Simulation summary

DFT-r2SCAN gives HfO$_2$ (hafnium oxide) (space group P2$_1$/c) (baddeleyite-type, a < b < c setting, β = 100°, isotropic in-plane tensile strain in (010), stress-free along the normal) (remark: past the first instability in r2SCAN) a relative volume change at 5% biaxial strain of 5.7 %, a relative volume change at 6% biaxial strain of 6.9 %, a relative volume change at 7% biaxial strain of 7.9 % and a relative volume change at 8% biaxial strain of 8.7 %.
DFT-r2SCAN gives Ta (space group Im-3m) (in shear on (110) along [1-11], other stresses relaxed) (remark: the structure may change to another form before the highest stress) a volumetric strain at a shear strain of 12.2% of 0.4 %, a volumetric strain at a shear strain of 14% of 0.6 %, a volumetric strain at a shear strain of 17.5% of 0.9 %, a volumetric strain at a shear strain of 21% of 1.3 %, a volumetric strain at a shear strain of 22.8% of 1.4 % and a volumetric strain at a shear strain of 24.5% of 1.5 %.
DFT-r2SCAN gives Mo (space group Im$\bar{3}$m) (under (123)[$\bar{1}$$\bar{1}$1] shear, all other stress components relaxed) a volumetric strain at a shear strain of 1.4% of 0.0 %, a volumetric strain at a shear strain of 3.5% of 0.1 %, a volumetric strain at a shear strain of 7% of 0.2 %, a volumetric strain at a shear strain of 10.5% of 0.5 %, a volumetric strain at a shear strain of 14% of 0.8 % and a volumetric strain at a shear strain of 17.5% of 1.1 %.
DFT-r2SCAN predicts that Al (space group Fm$\bar{3}$m) (under (110)[1$\bar{1}$0] shear, all other stress components relaxed) (remark: past the first instability in r2SCAN) has a volumetric strain at a shear strain of 20% of 1.8 %, a volumetric strain at a shear strain of 21% of 1.9 %, a volumetric strain at a shear strain of 21.9% of 1.9 %, a volumetric strain at a shear strain of 22.8% of 1.9 % and a volumetric strain at a shear strain of 24.5% of 1.9 %.
DFT-r2SCAN predicts that WSi$_2$ (tungsten silicide) (space group I4/mmm) (C11b, compression ∥ [001], all other σ$_{ij}$ = 0) has a dilatation ΔV/V$_0$ at an applied compressive strain of 12% of -7.6 %, a dilatation ΔV/V$_0$ at an applied compressive strain of 14% of -8.3 % and a dilatation ΔV/V$_0$ at an applied compressive strain of 16% of -8.3 %.
DFT-r2SCAN gives MoSi$_2$ (molybdenum silicide) (space group I4/mmm) (C11b lattice, tensile axis [100], 4 GPa isotropic pressure maintained, all other σ$_{ij}$ relaxed, σ and ε taken from the pressurized state) a volume change at 1% tensile strain of 0.6 %, a volume change at 2.5% tensile strain of 1.5 %, a volume change at 5% tensile strain of 3.1 %, a volume change at 7.5% tensile strain of 4.7 %, a volume change at 10% tensile strain of 6.2 % and a volume change at 12.5% tensile strain of 7.7 %.
DFT-r2SCAN gives InP (indium phosphide) (space group F$\bar{4}$3m) ([100] tensile test at a constant confining pressure of 4 GPa, other stresses relaxed, stress and strain measured from the hydrostatically compressed state) a volume change at 1% tensile strain of 0.2 %, a volume change at 2.5% tensile strain of 0.6 %, a volume change at 5% tensile strain of 1.2 %, a volume change at 7.5% tensile strain of 1.8 %, a volume change at 10% tensile strain of 2.5 % and a volume change at 12.5% tensile strain of 3.3 %.
DFT-r2SCAN predicts that an ordered alloy with Mg on 1 of 8 Ga sites in GaAs (space group F-43m) (neutral Ga7MgAs8 cell of symmetry F-43m, in tension along [111], other stresses relaxed) has a volume change at 14.4% tensile strain of 9.2 %, a volume change at 15% tensile strain of 9.7 %, a volume change at 15.6% tensile strain of 10.2 %, a volume change at 16.2% tensile strain of 10.8 % and a volume change at 17.5% tensile strain of 12.0 %.
DFT-r2SCAN predicts that CoSi2 (space group Fm-3m) (fluorite-type structure, in compression along [100], other stresses relaxed) (remark: past the first instability in r2SCAN) has a dilatation ΔV/V$_0$ at an applied compressive strain of 26% of -8.5 %, a dilatation ΔV/V$_0$ at an applied compressive strain of 28% of -8.5 % and a dilatation ΔV/V$_0$ at an applied compressive strain of 30% of -8.4 %.
DFT-r2SCAN predicts that Si (space group Fd$\bar{3}$m) (strained along the (110) plane normal, no lateral cell relaxation) has a volume change at 18% tensile strain of 18.0 %, a volume change at 21% tensile strain of 21.0 %, a volume change at 24% tensile strain of 24.0 %, a volume change at 27% tensile strain of 27.0 %, a volume change at 30% tensile strain of 30.0 % and a volume change at 33% tensile strain of 33.0 %.
DFT-r2SCAN gives Si$_3$N$_4$ (space group P6$_3$/m) (β-Si$_3$N$_4$ prototype, sheared along [$\bar{1}$2$\bar{1}$0] on (10$\bar{1}$0), all other stresses zero) a volumetric strain at a shear strain of 21% of -1.9 %, a volumetric strain at a shear strain of 24.5% of -2.5 %, a volumetric strain at a shear strain of 26.2% of -2.9 % and a volumetric strain at a shear strain of 26.7% of -3.1 %.
DFT-r2SCAN predicts that RuAl (space group Pm-3m) (under a constant hydrostatic pressure of 4 GPa, in shear on (110) along [001], other stresses relaxed, stress and strain counted from the hydrostatic state) (remark: run without spin, though a magnetic state lies lower at the highest stress; past the first instability in r2SCAN) has a volumetric strain at a shear strain of 21% of 2.5 %, a volumetric strain at a shear strain of 24.5% of 3.2 %, a volumetric strain at a shear strain of 28% of 4.0 % and a volumetric strain at a shear strain of 31.5% of 4.8 %.
DFT-r2SCAN gives SiO$_2$ (space group P3$_1$21) (α-quartz polymorph, unconfined uniaxial compression parallel to [0001]) (remark: past the first instability in r2SCAN) a dilatation ΔV/V$_0$ at an applied compressive strain of 24% of -3.5 %.
DFT-r2SCAN gives an ordered substitutional alloy with Sn occupying 1/2 of the Ge sites in Ge (space group Fd$\bar{3}$m) (electrically neutral F$\bar{4}$3m cell of GeSn, tensile test along [111], fully relaxed apart from the imposed strain) a volume change at 1% tensile strain of 0.7 %, a volume change at 2.5% tensile strain of 1.7 %, a volume change at 5% tensile strain of 3.4 %, a volume change at 7.5% tensile strain of 5.3 %, a volume change at 10% tensile strain of 7.3 % and a volume change at 12.5% tensile strain of 9.2 %.
DFT-r2SCAN predicts that LiTaO$_3$ (lithium tantalum oxide) (space group R3c) (LiNbO$_3$-type crystal, [2$\bar{1}$$\bar{1}$0] shear loading on (0001), cell otherwise free to relax) has a volumetric strain at a shear strain of 15.8% of 4.1 % and a volumetric strain at a shear strain of 17.5% of 5.6 %.
DFT-r2SCAN gives LiNbO$_3$ (lithium niobium oxide) (space group R3c) (LiNbO$_3$ structure, under uniaxial tensile stress along [10$\bar{1}$$\bar{1}$]) a volume change at 1% tensile strain of 0.4 %, a volume change at 2.5% tensile strain of 1.1 %, a volume change at 5% tensile strain of 2.5 %, a volume change at 7.5% tensile strain of 4.0 %, a volume change at 8.8% tensile strain of 4.9 % and a volume change at 10% tensile strain of 5.9 %.
DFT-r2SCAN predicts that NiSi (nickel silicide) (space group Pnma) (MnP prototype, b < a < c setting, [010] tensile loading, other stresses relaxed to zero) has a volume change at 18.8% tensile strain of -1.8 % and a volume change at 20% tensile strain of -2.1 %.
DFT-r2SCAN predicts that TiN (titanium nitride) (space group Fm$\bar{3}$m) (tensile loading in the [100] direction, uniaxial stress state) (remark: past the first instability in r2SCAN) has a volume change at 10% tensile strain of 6.8 %, a volume change at 12.5% tensile strain of 8.5 %, a volume change at 15% tensile strain of 10.2 % and a volume change at 17.5% tensile strain of 11.9 %.
DFT-r2SCAN gives an ordered substitutional alloy with In occupying 1/2 of the Ga sites in GaN (gallium nitride) (space group P6$_3$mc) (WZ structure, P3m1 GaInN$_2$ cell, charge state q = 0, In substituted on whole (0001) planes, tension ∥ [0001], other σ$_{ij}$ = 0) a volume change at 1% tensile strain of 0.5 %, a volume change at 2.5% tensile strain of 1.3 %, a volume change at 5% tensile strain of 2.7 %, a volume change at 7.5% tensile strain of 4.3 %, a volume change at 10% tensile strain of 6.1 % and a volume change at 12.5% tensile strain of 8.2 %.
DFT-r2SCAN predicts that CdTe (space group F-43m) (in tension along [111], other stresses relaxed) has a volume change at 15% tensile strain of 8.6 %, a volume change at 15.7% tensile strain of 9.2 %, a volume change at 16.2% tensile strain of 9.8 %, a volume change at 16.9% tensile strain of 10.6 % and a volume change at 17.5% tensile strain of 11.4 %.
DFT-r2SCAN gives TaN (tantalum nitride) (space group P$\bar{6}$m2) (WC-type crystal, [2$\bar{1}$$\bar{1}$0] shear loading on (0001), cell otherwise free to relax) (remark: past the first instability in r2SCAN) a volumetric strain at a shear strain of 17.5% of 2.4 %, a volumetric strain at a shear strain of 21% of 3.4 %, a volumetric strain at a shear strain of 24.5% of 4.3 %, a volumetric strain at a shear strain of 28% of 5.4 % and a volumetric strain at a shear strain of 31.5% of 6.5 %.
DFT-r2SCAN gives Rh (space group Fm$\bar{3}$m) (under (111)[$\bar{1}$$\bar{1}$2] shear, all other stress components relaxed) a volumetric strain at a shear strain of 1.4% of 0.0 %, a volumetric strain at a shear strain of 3.5% of 0.1 %, a volumetric strain at a shear strain of 7% of 0.3 %, a volumetric strain at a shear strain of 10.5% of 0.7 %, a volumetric strain at a shear strain of 14% of 1.2 % and a volumetric strain at a shear strain of 17.5% of 1.9 %.
DFT-r2SCAN predicts that BN (space group F$\bar{4}$3m) (tensile loading in the [111] direction, uniaxial stress state) has a volume change at 1% tensile strain of 0.9 %, a volume change at 2.5% tensile strain of 2.2 %, a volume change at 5% tensile strain of 4.3 %, a volume change at 7.5% tensile strain of 6.5 %, a volume change at 8.8% tensile strain of 7.5 % and a volume change at 9.5% tensile strain of 8.2 %.
DFT-r2SCAN gives ZrO$_2$ (zirconium oxide) (space group P4$_2$/nmc) (tetragonal structure, in tension along [001], other stresses relaxed) a volume change at 1% tensile strain of 0.8 % and a volume change at 2.5% tensile strain of 2.0 %.